β-Si3N4(0001) with 6.0 NH2 and 6.0 NH per nm², C atom (in C4H13N2Si; bonded to 3 H and C; one of 2 alike) of the adsorbed product of the step N-SiH2(NEt2)* + NH2 → N-SiH(NH2)(NEt2)* + H (earlier: SiH2(NEt2)2 binds at N-H and loses NEt2 as HNEt2), coverage 0.67 per nm²
functional: PBEsol ΔSCF on r2SCAN+rVV10 geometries
remark: its lab check passed, but had no case like this; the product may have lower forms
C 1s core-level binding energy (CLBE, from the surface's pre-adsorption vacuum level, aligned to one measured peak): 289.23 eV

uncovered (110) face of tungsten, C atom (bonded to 2 H and 2 C, and to W of the surface) of intact adsorbed butanal, adsorbed at an areal density of 0.88/nm²
functional: RPBE ΔSCF on r2SCAN+rVV10 geometries
remark: its lab check passed, but had no case like this
C 1s core-level binding energy (CLBE, Fermi-level reference, aligned to one measured peak): 285.17 eV

uncovered (0001) face of cobalt, C atom (in CH3; bonded to 3 H, and to 3 Co of the surface) of the adsorbed product of the step OMe* → O* + CH3* (earlier: OMe is adsorbed alone), adsorbed at an areal density of 1.19/nm²
functional: RPBE ΔSCF on r2SCAN+rVV10 geometries
remark: the product may have lower forms
C 1s core-level binding energy (CLBE, Fermi-level reference, aligned to one measured peak): 283.70 eV

bare Pnma-NiSi(010) (shortest cell edge along b), C atom (bonded to 3 H and Si; one of 2 alike) of intact adsorbed SiMe2Cl2, adsorbed at an areal density of 0.89/nm²
functional: RPBE ΔSCF on r2SCAN+rVV10 geometries
remark: its lab check passed, but had no case like this; the thin slab distorts; the surface is metastable, as it has a lower form; at best metastable, as a reacted form is lower; the hole is probably overscreened in this small cell
C 1s core-level binding energy (CLBE, Fermi-level reference, aligned to one measured peak): 285.02 eV

fluorinated hexagonal (wurtzite) ZnO(10-10) with a surface F density of 11.9 nm⁻², C atom (in C5H7O2; bonded to 3 H and C; one of 2 alike) of reacted acetylacetone (enol) (split into C5H7O2 (on Zn) and H (on O)), adsorbed at an areal density of 0.75/nm²
functional: r2SCAN ΔSCF on r2SCAN+rVV10 geometries
remark: its lab check passed, but had no case like this; the surface is metastable, as it has a lower form; other products may be lower
C 1s core-level binding energy (CLBE, from the surface's pre-adsorption vacuum level, aligned to one measured peak): 290.92 eV

pristine anatase TiO2(101), C atom (bonded to 3 H and Si; one of 3 alike) of intact adsorbed SiMe3(OMe), adsorbed at an areal density of 0.86/nm²
functional: r2SCAN ΔSCF on r2SCAN+rVV10 geometries
remark: its lab check passed, but had no case like this
C 1s core-level binding energy (CLBE, from the surface's pre-adsorption vacuum level, aligned to one measured peak): 290.03 eV

Ge(100)-(2×1):H,OH with one of each on every dimer and all OH along the same edge of the row, C atom (in C9H21O3Ti; bonded to 3 H and C; one of 6 alike) of the adsorbed product of the step O-H* + Ti(OiPr)4 → O-Ti(OiPr)3* + iPrOH, adsorbed at an areal density of 0.78/nm²
functional: r2SCAN ΔSCF on r2SCAN+rVV10 geometries
remark: its lab check passed, but had no case like this; the product may have lower forms
C 1s core-level binding energy (CLBE, from the surface's pre-adsorption vacuum level, aligned to one measured peak): 289.49 eV

pristine (0001) facet of hexagonal-phase La2O3, C atom (bonded to H and 2 C, and to La of the surface; one of 2 alike) of intact adsorbed aniline, adsorbed at an areal density of 0.83/nm²
functional: HSE06 ΔSCF on r2SCAN+rVV10 geometries
remark: its lab check passed, but had no case like this; a little less sure, as it converged slowly
C 1s core-level binding energy (CLBE, from the surface's pre-adsorption vacuum level, aligned to one measured peak): 289.86 eV

(2×1)-reconstructed Si(100) surface with each dimer atom capped by one F, C atom (in C9H17N2Zr; bonded to H, 2 C and Zr; one of 5 alike) of reacted ZrCp(NMe2)3 (split into C9H17FN2Zr (with F from the slab, on F) and C2H6N (on Si)), adsorbed at an areal density of 0.85/nm²
functional: HSE06 ΔSCF on r2SCAN+rVV10 geometries
remark: its lab check passed, but had no case like this; other products may be lower
C 1s core-level binding energy (CLBE, from the surface's pre-adsorption vacuum level, aligned to one measured peak): 290.28 eV

bare Mo(110), C atom (bonded to H and 2 C, and to Mo of the surface; one of 2 alike) of intact adsorbed MgCp2, coverage 0.89 per nm²
functional: PBEsol ΔSCF on r2SCAN+rVV10 geometries
remark: its lab check passed, but had no case like this; partly dissociated, with a bond stretched by over 18%
C 1s core-level binding energy (CLBE, Fermi-level reference, aligned to one measured peak): 284.19 eV

uncovered (0001) face of ruthenium, C atom (bonded to H, 2 C and Mo, and to Ru of the surface; C-C 1.43 Å, C-Mo 2.38 Å, C-surface Ru 2.49 Å) of intact adsorbed Mo(C6H6)2, adsorbed at an areal density of 0.99/nm²
functional: PBEsol ΔSCF on r2SCAN+rVV10 geometries
remark: its lab check passed, but had no case like this; partly dissociated, with a bond stretched by over 18%; at best metastable, as a reacted form is lower
C 1s core-level binding energy (CLBE, Fermi-level reference, aligned to one measured peak): 284.69 eV

pristine monoclinic ZrO2(-111), C atom (bonded to 3 H and N; one of 6 alike) of intact adsorbed SiH(NMe2)3, adsorbed at an areal density of 0.75/nm²
functional: PBEsol ΔSCF on r2SCAN+rVV10 geometries
remark: its lab check passed, but had no case like this
C 1s core-level binding energy (CLBE, from the surface's pre-adsorption vacuum level, aligned to one measured peak): 290.52 eV

uncovered (111) face of copper, C atom (bonded to 3 H and C; 3.5 Å above the adsorbate-free surface's top heavy atom; one of 2 alike) of intact adsorbed dicobalt hexacarbonyl tert-butylacetylene, adsorbed at an areal density of 0.67/nm²
functional: RPBE ΔSCF on r2SCAN+rVV10 geometries
remark: its lab check passed, but had no case like this; partly dissociated, with a bond stretched by over 18%
C 1s core-level binding energy (CLBE, Fermi-level reference, aligned to one measured peak): 284.03 eV

hydroxylated β-Ga2O3(010), with 5.8 terminal OH and 5.8 bridging OH per nm², C atom (in C5H7O2; bonded to 3 H and C; 2.8 Å above the adsorbate-free surface's top heavy atom) of reacted acetylacetone (enol) (split into C5H7O2 (on Ga) and H (on O)), coverage 0.73 per nm²
functional: PBEsol ΔSCF on r2SCAN+rVV10 geometries
remark: its lab check passed, but had no case like this; other products may be lower
C 1s core-level binding energy (CLBE, from the surface's pre-adsorption vacuum level, aligned to one measured peak): 290.57 eV

α-cristobalite SiO2(101) with 4.9 single silanols per nm², C atom (in C4H12NO3Si; bonded to 3 H and N; one of 2 alike) of the adsorbed product of the step O-SiMe2(NMe2)* + O3 → O-SiMe(NMe2)(OOOMe)* (earlier: SiMe2(NMe2)2 binds at O-H and loses NMe2 as HNMe2), coverage 0.61 per nm²
functional: HSE06 ΔSCF on r2SCAN+rVV10 geometries
remark: its lab check passed, but had no case like this; the product may have lower forms
C 1s core-level binding energy (CLBE, from the surface's pre-adsorption vacuum level, aligned to one measured peak): 291.10 eV

pristine monoclinic HfO2(001), C atom (in C5HF6O2; bonded to 3 F and C; C-F 1.34 to 1.35 Å, C-C 1.51 Å) of reacted hexafluoroacetylacetone (enol) (split into C5HF6O2 (on Hf and O) and H (on O)), adsorbed at an areal density of 0.95/nm²
functional: PBEsol ΔSCF on r2SCAN+rVV10 geometries
remark: its lab check passed, but had no case like this; the surface is metastable, as it has a lower form; other products may be lower
C 1s core-level binding energy (CLBE, from the surface's pre-adsorption vacuum level, aligned to one measured peak): 296.86 eV

uncovered (111) face of platinum, C atom (in CH2O; bonded to 2 H and O, and to Pt of the surface) of the adsorbed product of the step OMe* → H2C=O* + H* (earlier: OMe is adsorbed alone), adsorbed at an areal density of 0.94/nm²
functional: PBEsol ΔSCF on r2SCAN+rVV10 geometries
remark: the program warned about the relaxation's electronic state; the product may have lower forms
C 1s core-level binding energy (CLBE, Fermi-level reference, aligned to one measured peak): 284.63 eV

bare α-Al2O3 (1-102) substrate, C atom (bonded to 2 H, O and C) of intact adsorbed EtOH, adsorbed at an areal density of 0.82/nm²
functional: PBEsol ΔSCF on r2SCAN+rVV10 geometries
C 1s core-level binding energy (CLBE, from the surface's pre-adsorption vacuum level, aligned to one measured peak): 292.31 eV

clean (100)-oriented TiN surface, C atom (in C3H10NSi; bonded to 3 H and Si; one of 3 alike) of the adsorbed product of the step SiMe3(NHSiMe3) → SiMe3* + NHSiMe3*, adsorbed at an areal density of 0.86/nm²
functional: RPBE ΔSCF on r2SCAN+rVV10 geometries
remark: its lab check passed, but had no case like this; the program warned about the relaxation's electronic state; the product may have lower forms; the hole is probably overscreened in this small cell; a charge-transfer final state, so the main line may lie higher
C 1s core-level binding energy (CLBE, Fermi-level reference, aligned to one measured peak): 285.38 eV

uncovered (110) face of tantalum, C atom (bonded to 2 C and N, and to Ta of the surface) of intact adsorbed aniline, adsorbed at an areal density of 0.81/nm²
functional: PBEsol ΔSCF on r2SCAN+rVV10 geometries
remark: its lab check passed, but had no case like this
C 1s core-level binding energy (CLBE, Fermi-level reference, aligned to one measured peak): 286.12 eV

a-InGaZnO4 (6.9 OH/nm²), C atom (in C3H10NOSn; bonded to 3 H and Sn) of the adsorbed product of the step O-SnMe(NMe2)2* + H2O → O-SnMe(NMe2)(OH)* + HNMe2 (earlier: SnMe(NMe2)3 binds at O-H and loses NMe2 as HNMe2), adsorbed at an areal density of 0.86/nm²
functional: r2SCAN ΔSCF on r2SCAN+rVV10 geometries
remark: its lab check passed, but had no case like this; one small patch, and a learned potential made the glass; the surface is metastable, as it has a lower form; the product may have lower forms
C 1s core-level binding energy (CLBE, from the surface's pre-adsorption vacuum level, aligned to one measured peak): 289.70 eV

unpassivated diamond (100) 2×1 with symmetric dimers, C atom (bonded to 3 H and C; C-C 1.51 Å) of intact adsorbed acetylacetone (enol), adsorbed at an areal density of 0.99/nm²
functional: r2SCAN ΔSCF on r2SCAN+rVV10 geometries
remark: at best metastable, as a reacted form is lower
C 1s core-level binding energy (CLBE, from the surface's pre-adsorption vacuum level, aligned to one measured peak): 289.72 eV
carbon 1s core-electron binding energy shift (ΔCEBE) from the same level in the substrate: -1.24 eV
C 1s CLS in the initial-state approximation, relative to the substrate peak: -2.17 eV
final-state contribution to the C 1s core-level shift relative to the substrate peak: 0.93 eV

bare AlN(10-10), C atom (in C6H16NSi; bonded to 3 H and C; C-C 1.54 Å; one of 3 alike) of reacted SiH3(NiPr2) (split into C6H16NSi (on Al and N) and H (on Al)), coverage 1.08 per nm²
functional: PBEsol ΔSCF on r2SCAN+rVV10 geometries
remark: its lab check passed, but had no case like this; other products may be lower
C 1s core-level binding energy (CLBE, from the surface's pre-adsorption vacuum level, aligned to one measured peak): 290.31 eV